Calculated properties

(101)-oriented alpha-cristobalite SiO2 with 4.9 Q3 Si-OH surface sites per nm², band of the antisymmetric C-H stretch of CH3 bonded to Si (6 modes per cell) at the reacting site before the step O-SiMe3* + InMe3 → O-InMe2* + SiMe4 (earlier: SiMe3(NMe2) binds at O-H and loses NMe2 as HNMe2), 1.6 nm² per periodic cell by rev-vdW-DF2 (remark: such values missed their lab check in r2SCAN+rVV10) -> harmonic wavenumber (intensity-weighted mean) 3010 cm-1